{"formula": "orthorhombic antiperovskite Ba3SiO(001) surface", "xc": "r2SCAN", "surface energy σ [J/m²]": 0.51}